Computed values

According to PBE0-D3(BJ)/SMD//B3LYP-D4 with no outer waters, the aqueous equilibrium [Co(H2O)6]²⁺ + C2H2N3⁻ ⇌ [Co(C2H2N3)(H2O)5]⁺ + H2O (ligand, in any protonation state: 1,2,3-triazole) (remark: the same calculation in ωB97M-V/SMD missed its lab check; the method's mean absolute error on like measurements is 8.8 log units) has a log10 of the binding constant at 25 °C of 10.1. At the PBE0-D3(BJ)/SMD//B3LYP-D4 with 12 explicit outer waters level, [Au(NH3)(H2O)3]³⁺ + NH3 ⇌ [Au(NH3)2(H2O)2]³⁺ + H2O in water (remark: the same calculation in ωB97M-V/SMD missed its lab check; the method's mean absolute error on like measurements is 2.2 log units; a structure keeps a stray imaginary mode) shows a log10 of the binding constant at 25 °C of 11.7. At the r2SCAN-D4/SMD//B3LYP-D4 with 12 explicit outer waters level, the solution-phase equilibrium C4H4O6²⁻ + [Pb(H2O)6]²⁺ ⇌ [Pb(C4H4O6)(H2O)2]⁰ + 4 H2O (solvent: water) (ligand, in any protonation state: L-tartrate) (remark: the same calculation in ωB97M-V/SMD missed its lab check; the method's mean absolute error on like measurements is 1.9 log units) shows a log10 of the binding constant at 25 °C of 5.6. At the r2SCAN-D4/SMD//B3LYP-D4 with no outer waters level, the aqueous equilibrium [In(H2O)6]³⁺ + C7H6N2 ⇌ [In(C7H6N2)(H2O)5]³⁺ + H2O (ligand, in any protonation state: benzimidazole) (remark: the same calculation in ωB97M-V/SMD missed its lab check; the method's mean absolute error on like measurements is 8.8 log units) shows a log10 of the binding constant at 25 °C of 4.5. At the ωB97M-V/SMD//B3LYP-D4 with no outer waters level, the complexation equilibrium [Cu(H2O)4]⁺ + C3H6NO2⁻ ⇄ [Cu(C3H6NO2)(H2O)] + 3 H2O in water (ligand, in any protonation state: L-alaninate) (remark: this method missed its lab check; the method's mean absolute error on like measurements is 8.1 log units) shows a log10 of the binding constant at 25 °C of 12.0 and a standard Gibbs energy of reaction at 25 °C of -68.3 kJ/mol. At the ωB97M-V/SMD//B3LYP-D4 with no outer waters level, the formation of [Cr(C2H3O2)(H2O)5]²⁺ from [Cr(H2O)6]³⁺ and C2H3O2⁻ in aqueous solution with release of H2O (ligand, in any protonation state: acetate) (remark: this method missed its lab check; the method's mean absolute error on like measurements is 8.1 log units) shows a log10 of the binding constant at 25 °C of 15.3 and a standard Gibbs energy of reaction at 25 °C of -87.3 kJ/mol. According to r2SCAN-D4/SMD//B3LYP-D4 with no outer waters, the aqueous equilibrium [Ga(C3H4N2)(H2O)5]³⁺ + C3H4N2 ⇌ [Ga(C3H4N2)2(H2O)4]³⁺ + H2O (ligand, in any protonation state: pyrazole) (remark: the same calculation in ωB97M-V/SMD missed its lab check; the method's mean absolute error on like measurements is 8.8 log units) has a log10 of the binding constant at 25 °C of 2.9. At the DLPNO-CCSD(T)/CBS//B3LYP-D4 plus ωB97M-V/SMD solvation with no outer waters level, the substitution of H2O in [YF(H2O)7]²⁺ by F⁻ to give [YF2(H2O)6]⁺ in water (remark: the same calculation in ωB97M-V/SMD missed its lab check; the method's mean absolute error on like measurements is 9.5 log units) shows a log10 of the binding constant at 25 °C of 17.2. According to ωB97M-V/C-PCM//B3LYP-D4 with no outer waters, the aqueous equilibrium [Ca(H2O)9]²⁺ + SO4²⁻ ⇌ [Ca(SO4)(H2O)5] + 4 H2O (ligand, in any protonation state: sulfate) (remark: the same calculation in ωB97M-V/SMD missed its lab check) has a log10 of the binding constant at 25 °C of 13.9. According to LC-ωPBE-D3(BJ)/SMD//B3LYP-D4 with no outer waters, the aqueous equilibrium [VF(H2O)5]²⁺ + F⁻ ⇌ [VF2(H2O)4]⁺ + H2O (remark: the same calculation in ωB97M-V/SMD missed its lab check; the method's mean absolute error on like measurements is 8.8 log units) has a log10 of the binding constant at 25 °C of 21.0. According to PBE0-D3(BJ)/SMD//B3LYP-D4 with no outer waters, [Ru(NH3)2(H2O)4]³⁺ + NH3 ⇌ [Ru(NH3)3(H2O)3]³⁺ + H2O in water (remark: the same calculation in ωB97M-V/SMD missed its lab check; the method's mean absolute error on like measurements is 8.8 log units) has a log10 of the binding constant at 25 °C of 10.9. At the ωB97M-V/SMD//B3LYP-D4 with 12 explicit outer waters plus a DLPNO-CCSD(T) correction found without them level, the ligand exchange reaction [Au(H2O)2]⁺ + Cl⁻ → [AuCl(H2O)] + H2O in water (remark: the same calculation in ωB97M-V/SMD missed its lab check; the method's mean absolute error on like measurements is 2.3 log units) shows a log10 of the binding constant at 25 °C of 10.0.